Be12Au in I4/mmm, no. 139, (110)-oriented surface, 2 Be termination above 2 Be and AuBe2 | r2SCAN meta-GGA | work function 4.64 eV
Ag3SbF12 in P-1, no. 2, (1-10)-oriented surface, F termination above F and F | r2SCAN meta-GGA | work function 8.23 eV
ZnCu2GeTeS3 in Cm, no. 8, (20-1)-oriented surface, Cu2TeS termination above Ge | r2SCAN meta-GGA | work function 5.45 eV
In3Au3Sr in Pmmn, no. 59, (010)-oriented surface, In termination above Au | r2SCAN meta-GGA | work function 4.33 eV
Fe7Zn in I4/mmm, (001) surface, ending in FeZn over 2 Fe | r2SCAN meta-GGA | work function 3.91 eV
C15 Co2Hf in Fd-3m, no. 227, (110)-oriented surface, Co termination above HfCo | r2SCAN meta-GGA | work function 4.26 eV
Fe4PrSb12 in Im-3, no. 204, (110)-oriented surface, half a layer of Sb termination above Sb | r2SCAN meta-GGA | work function 4.69 eV
La2Te in I4/mmm, (103) surface, ending in half a plane of La over Te | r2SCAN+rVV10 | work function 3.30 eV
Al4AuCaGe2 in R-3m, no. 166, (10-11)-oriented surface, Ca termination above Al | r2SCAN meta-GGA | work function 3.20 eV
Al20V2La in Fd-3m, no. 227, (100)-oriented surface, half a layer of Al termination above 2 Al | r2SCAN meta-GGA | work function 4.09 eV
Ir3InBa4O12 in C2/m, no. 12, (20-1)-oriented surface, half a layer of In termination above Ba | r2SCAN meta-GGA | work function 3.70 eV
SnCuTi in P63mc, no. 186, (0001)-oriented surface, half a layer of Ti termination above Cu | r2SCAN meta-GGA | work function 3.18 eV